Computed values

InCu$_{3}$O$_{2}$ in R$\bar{3}$m, (0001) surface plane, 9.8 Å thin film; SevenNet-l3i5 (machine-learned potential); surface energy 0.19 J/m²
2H-germanium, neutral $\mathrm{V_{Ge}}$, referenced to the elemental phases, 36 atoms per supercell, biaxial ε$_{∥}$ = +1.2% in (0001); PBEsol; defect formation energy 2.26 eV [experimental value: Ge (Fd-3m): vacancy formation energy 2 eV (quenching)]